fcc copper; DFT-r2SCAN; near-Fermi-level density of states (DOS, window half-width ≈ 0.2 eV) 0.277 states/eV per atom; average electron speed at the Fermi level 11.76 10⁵ m/s
HfNiSi4Ti2 in Pm, No. 6, +0.75% biaxial strain parallel to (100); SCAN; near-Fermi-level density of states (DOS, window half-width ≈ 0.2 eV) 0.526 states/eV per atom